Within RPBE, hcp Ru, (30-31)[1-210] symmetric tilt GB (extension normal to the interface at 0 K, in-plane cell vectors frozen, 60-site bicrystal, minimum width 2.7 Å, interfaces 12 Å apart, 450 eV kinetic energy cutoff, strain relative to the solute-free bicrystal length, tensile stress positive) (remark: a lower structure of the boundary may exist; the cell's two boundaries interact) is found to have a normal stress (at 14.25% strain) of 26.6 GPa.
A surface Al atom (bonded to 5 O, and to Cl of the adsorbate; 0.2 Å below the adsorbate-free surface's top heavy atom; one of 2 alike) beside intact adsorbed HfCl4 on clean α-Al2O3(1-102) surface (coverage 0.82 × 10¹⁴ cm⁻²) was studied in r2SCAN ΔSCF on r2SCAN+rVV10 geometries (remark: its lab check passed, but had no case like this), where its core-level Al 2p3/2 binding-energy shift (relative to the substrate's own line) equals 0.06 eV, its initial-state part of the Al 2p3/2 shift (relative to the substrate's own line) equals 0.01 eV and its final-state (screening) part of the Al 2p3/2 shift (relative to the substrate's own line) equals 0.05 eV.
the gas-phase abstraction Al(CH3CH(CH3)O)(CH3)2 + Cl → Al(CH3CH(CH2)O)(CH3)2 + HCl was studied in CCSD(T)//ωB97X-D3(BJ), where its reaction enthalpy at 298 K equals 2.4 kJ/mol.
C at a vacancy of Au near Au on Al's site in AuAl (space group P21/m) (replacing one 2e Al atom whose nearest neighbor is Au at 2.59 Å, cell with β = 92°) was studied in LAK + defect scattering theory (remark: not checked against measurements; less reliable, as a host atom has left its site; may depend on the cell's size), where its residual resistivity in the dilute limit (averaged over directions) equals 44.2 μΩ cm per at.%.
A pair made of a Ga-site vacancy and a Si-for-Ga substitution (VGa–SiGa) in zinc-blende gallium(III) phosphide (space group F-43m, No. 216) (charge +1, spin 3/2, about Cs symmetry, nucleus: P with 4 Ga at 2.36 to 2.37 Å, 6.7 Å from the atom with the most spin, mean of 2 alike) was studied in HSE (remark: the ground state is unsure; the isotropic part lacks core polarization), where its principal ³¹P hyperfine value (smallest in size) equals 6.79 MHz, its principal ³¹P hyperfine value (middle in size) equals 7.15 MHz and its principal ³¹P hyperfine value (largest in size) equals 25.6 MHz.
Within LAK on r2SCAN geometries, silicon-doped InAlP2 (P-4m2) with [Si_Al] = 1.4×10²¹ cm⁻³ (12.5% of that sublattice) (ordered alloy supercell, periodic charge-neutral doping, pristine r2SCAN lattice constants, SOC not included) (remark: the same calculation in HSE06 missed its lab check) is found to have a calculated change in the band gap on doping (between the host-like band edges) of -0.038 eV.
An O atom (bonded to 3 In and 1 Zn; 2.40 Å from the defect) at an O vacancy (charge +2; the missing O was bonded to 4 In; nearest metals In at 2.2 Å, In at 2.6 Å, In at 2.7 Å, In at 3.1 Å and In at 3.6 Å) in amorphous In-Ga-Zn oxide (In:Ga:Zn = 3:1:1) was studied in r²SCAN (remark: such values missed their lab check; a learned potential made the glass), where its quadrupole coupling C_Q of ¹⁷O equals 3.36 MHz and its field-gradient asymmetry η equals 0.32.
Interstitial Ar in Ti2AlC (space group P63/mmc) (most stable site, Ar next to 2 Ti and 3 Al, host Al displaced off the lattice sites, Ar taken from Ar gas) was studied in RPBE on rescaled r2SCAN geometries (remark: not checked against measurements), where its solution energy (without zero-point energy) equals 6.10 eV and its solution energy (with zero-point energy from r2SCAN) equals 6.15 eV.
Within DD-r2SCAN, the N self-interstitial (N_i) in wurtzite aluminum nitride (space group P63mc, No. 186) (spin state with total moment 1 μB for defect charge 0 and 0 μB for defect charge -1) (remark: other motions may carry the capture; such barriers missed their lab check, and real ones can be far lower) is found to have a Marcus capture barrier (electron capture at charge 0) of 0.78 eV.
one gallium atom on free-standing monolayer 1H-MoSe2 with oxygen in place of one selenium of the upper face was studied in r2SCAN+rVV10 (remark: this method missed its lab check), where its binding energy (at its deepest site, against the free atom, positive if bound) equals 1.86 eV, its energy relative to the free atom (at the transition state for passing through) equals 1.75 eV, its energy relative to bulk Ga (at its deepest site) equals 1.17 eV, its energy relative to bulk Ga (at the transition state for passing through) equals 4.79 eV, its energy relative to an adatom on the pristine sheet (at its deepest site) equals -0.62 eV and its energy relative to an adatom on the pristine sheet (at the transition state for passing through) equals 3.00 eV.
an N vacancy near the interface of Al2O3 on GaN(0001) (0.9 Å into the GaN from interface 2, the N face, (000-1), of GaN against Al2O3) was studied in HISS (remark: one site in one model; the same calculation in HSE06 missed its lab check), where its transition level above valence band of GaN (+1/0) equals 3.89 eV.
interstitial H at the interfaces of SiO2 on both polar surfaces of Al0.25Ga0.75N (2.4 Å into amorphous SiO2 from interface 2, N face (000-1) of Al0.25Ga0.75N against SiO2, bonded to 1 O at charge +1 and to 1 Ga at charge -1) was studied in HSE (remark: one site in one model; its depth differs with its charge), where its net spin moment (charge state -1) equals 0.00 μB, its length of the H atom's shortest bond, to Ga (charge state -1) equals 1.535 Å and its intrinsic atomic orbital (IAO) charge of the H atom (charge state -1) equals -0.16 e.